MgCd7Te8 (P3m1, #156) by mBEEF (remark: doubtful: it includes the strain energy of another functional's geometry) → E_form -0.61 eV per atom